Relaxed structures from a DFT study of the aqueous cleavage of the Si-Ge bond of SiF3-Ge(SiH3)3 (a cluster model of SiGe) by OH⁻; 3 further explicit waters

They can include metastable forms and fragments. Learned potentials proposed many of the starting structures.

The reactants' complex (3 F, 1 Ge, 16 H, 4 O and 4 Si atoms, charge -1, singlet), relaxed in B3LYP-D4 in a continuum of water:
28
pbc="F F F"
F 1.149 -2.234 -0.945
Si -0.107 -1.661 -0.117
F -0.711 -3.07 0.448
F -1.287 -1.27 -1.138
Ge 0.285 -0.382 1.838
Si -0.673 -1.624 3.646
Si -0.721 1.773 1.617
Si 2.659 -0.225 2.083
O -1.535 0.891 -4.378
O -1.1 2.041 -2.177
O 0.63 -0.571 -4.007
O 0.751 0.389 -1.272
H -0.017 -2.952 3.759
H -2.127 -1.821 3.419
H -0.482 -0.882 4.918
H -1.007 2.307 2.974
H 0.194 2.705 0.915
H -1.994 1.668 0.862
H 3.252 -1.583 2.172
H 2.981 0.53 3.32
H 3.237 0.484 0.913
H -0.216 -0.043 -4.184
H -1.907 2.02 -1.643
H -1.342 1.564 -3.089
H 1.526 0.891 -0.981
H -2.332 0.343 -4.325
H 0.059 1.064 -1.55
H 0.836 -0.35 -3.079

The products' complex (3 F, 1 Ge, 16 H, 4 O and 4 Si atoms, charge -1, singlet), relaxed in B3LYP-D4 in a continuum of water:
28
pbc="F F F"
F -2.944 -2.314 1.439
Si -1.255 -2.349 1.371
F 0.456 -2.418 1.314
F -1.25 -3.684 2.332
Ge 1.173 0.822 -0.563
Si 0.42 2.718 0.68
Si 2.066 1.551 -2.658
Si 2.887 -0.302 0.668
O -1.351 -2.559 -0.292
O -2.886 -0.66 -1.612
O -1.213 -0.838 2.094
O -2.883 0.986 0.69
H -0.628 3.47 -0.057
H 1.574 3.63 0.906
H -0.117 2.314 2.005
H 2.587 0.401 -3.444
H 1.029 2.24 -3.471
H 3.186 2.502 -2.426
H 4.127 0.516 0.584
H 2.53 -0.441 2.102
H 3.182 -1.642 0.099
H -0.484 -2.605 -0.722
H -2.331 -1.363 -1.199
H -2.325 -0.281 -2.306
H -0.007 -0.126 -0.841
H -0.318 -0.489 2.216
H -2.3 0.429 1.246
H -2.926 0.491 -0.157

An intermediate (3 F, 1 Ge, 16 H, 4 O and 4 Si atoms, charge -1, singlet), relaxed in B3LYP-D4 in a continuum of water:
28
pbc="F F F"
F -1.865 -0.7 -1.354
Si -0.84 -1.68 -0.365
F 0.201 -2.696 0.551
F -1.329 -3.003 -1.229
Ge 1.04 -0.362 -1.073
Si 1.705 -1.01 -3.274
Si 0.481 1.956 -1.198
Si 2.932 -0.63 0.357
O -1.738 2.125 2.588
O -0.35 -0.194 3.084
O -1.718 -1.338 1.013
O -3.556 0.697 1.089
H 2.14 -2.433 -3.299
H 2.834 -0.183 -3.782
H 0.572 -0.864 -4.229
H -0.545 2.203 -2.247
H -0.066 2.447 0.096
H 1.67 2.791 -1.523
H 3.476 -2.012 0.276
H 4.033 0.311 0.011
H 2.557 -0.373 1.776
H -1.207 2.675 1.992
H 0.589 -0.163 2.844
H -1.158 1.35 2.797
H -2.951 1.297 1.594
H -0.785 -0.694 2.349
H -3.696 1.139 0.239
H -2.427 -0.655 0.916

An intermediate (3 F, 1 Ge, 16 H, 4 O and 4 Si atoms, charge -1, singlet), relaxed in B3LYP-D4 in a continuum of water:
28
pbc="F F F"
F -1.035 2.319 -3.499
Si 0.224 1.863 -2.643
F 0.289 0.276 -2.757
F 1.502 2.374 -3.445
Ge -0.517 -0.845 1.061
Si -1.763 0.649 2.494
Si -2.223 -0.87 -0.65
Si -1.289 -2.86 2.143
O 0.116 2.435 -1.178
O 1.676 1.793 0.71
O 3.703 0.906 -0.858
O 2.183 -1.365 -1.049
H -1.177 0.741 3.868
H -3.21 0.328 2.715
H -1.754 2.053 1.975
H -3.612 -1.21 -0.201
H -1.927 -1.847 -1.744
H -2.362 0.452 -1.337
H -0.981 -4.085 1.339
H -0.619 -3.09 3.462
H -2.755 -2.952 2.436
H 0.758 2.194 -0.4
H 2.504 1.526 0.229
H 1.268 0.94 0.979
H 4.559 0.703 -0.451
H 3.25 0.032 -0.967
H 1.686 -1.265 -1.877
H 1.505 -1.193 -0.353

An intermediate (3 F, 1 Ge, 16 H, 4 O and 4 Si atoms, charge -1, singlet), relaxed in B3LYP-D4 in a continuum of water:
28
pbc="F F F"
F -0.139 -2.07 -3.827
Si -0.777 -0.994 -2.728
F -1.978 -0.578 -3.745
F -1.057 -2.184 -1.655
Ge -0.012 -0.171 1.387
Si 2.02 -1.315 0.766
Si 0.937 0.976 3.28
Si -0.956 -2.009 2.622
O -1.818 2.64 -2.09
O 0.695 2.173 -1.092
O 0.582 -0.092 -2.666
O -1.694 0.104 -1.477
H 2.996 -0.391 0.11
H 1.776 -2.4 -0.234
H 2.793 -1.972 1.869
H 1.699 0.135 4.257
H 1.892 2.048 2.858
H -0.1 1.679 4.098
H -1.411 -3.108 1.715
H -0.061 -2.671 3.624
H -2.172 -1.608 3.395
H -1.852 2.805 -3.045
H 0.45 1.734 -0.249
H -1.286 0.118 -0.559
H -0.877 2.767 -1.835
H 0.623 0.717 -2.105
H 1.553 2.596 -0.928
H -1.826 1.072 -1.746

An intermediate (3 F, 1 Ge, 16 H, 4 O and 4 Si atoms, charge -1, singlet), relaxed in B3LYP-D4 in a continuum of water:
28
pbc="F F F"
F 2.74 3.02 0.354
Si 1.855 2.469 -0.974
F 0.953 1.949 -2.323
F 2.35 3.773 -1.836
Ge -1.379 -0.993 0.838
Si -2.896 -2.848 1.076
Si 0.08 -2.063 -0.761
Si -2.662 0.194 -0.824
O 2.773 1.065 -0.973
O 0.456 2.564 -0.034
O 0.603 1.159 2.152
O 2.803 0.022 1.568
H -2.27 -3.993 1.809
H -3.42 -3.439 -0.196
H -4.111 -2.49 1.871
H -0.572 -2.958 -1.769
H 1.114 -2.919 -0.098
H 0.859 -1.077 -1.571
H -1.956 1.443 -1.262
H -3.981 0.672 -0.305
H -2.981 -0.523 -2.099
H 2.49 0.408 -1.626
H -0.353 2.285 -0.495
H 0.518 1.8 1.361
H 1.509 0.667 1.997
H -0.11 0.448 1.957
H 2.698 -0.943 1.539
H 2.891 0.307 0.623

An intermediate (3 F, 1 Ge, 16 H, 4 O and 4 Si atoms, charge -1, singlet), relaxed in B3LYP-D4 in a continuum of water:
28
pbc="F F F"
F -1.221 -2.712 0.952
Si -0.088 -1.655 0.265
F 0.775 -1.619 1.661
F 0.421 -2.826 -0.761
Ge -1.779 -0.028 -0.21
Si -1.969 1.417 1.686
Si -3.886 -1.119 -0.48
Si -1.275 1.277 -2.146
O 4.227 0.666 0.855
O 1.922 1.634 0.518
O 1.2 -0.577 -0.526
O 3.642 -1.317 -0.583
H -0.68 2.101 1.97
H -3.007 2.456 1.455
H -2.354 0.631 2.889
H -4.917 -0.161 -0.96
H -3.785 -2.224 -1.47
H -4.35 -1.689 0.812
H -0.932 0.392 -3.291
H -0.129 2.189 -1.899
H -2.451 2.101 -2.535
H 4.913 1.214 0.448
H 1.524 1.81 1.384
H 2.904 1.298 0.7
H 3.958 -0.508 0.021
H 1.373 0.345 -0.094
H 3.812 -2.12 -0.069
H 2.152 -0.977 -0.593
